Computed values

Ba6Sc2Al4O15 (Cc); r²SCAN; magnetization M: 0.0 Bohr magnetons per atom
Sr3Hf2O7 (Ccce); r²SCAN+rVV10; magnetization M: 0.0 Bohr magnetons per atom
barium iron niobate (Fm-3m); r²SCAN; magnetization M: 0.0 Bohr magnetons per atom
AuSi (Cmcm); r²SCAN; magnetization M: 0.0 Bohr magnetons per atom
La5AsS4 (I4/mmm); GGA-PBEsol; magnetization M: 0.0 Bohr magnetons per atom
L21 DyAg2In; GGA-PBEsol (remark: 4f moments left out); magnetization M: 0.0 Bohr magnetons per atom
Y2PtZn (P21/m); r²SCAN; magnetization M: 0.0 Bohr magnetons per atom
silicon telluride (P-31m); r²SCAN+D4; magnetization M: 0.0 Bohr magnetons per atom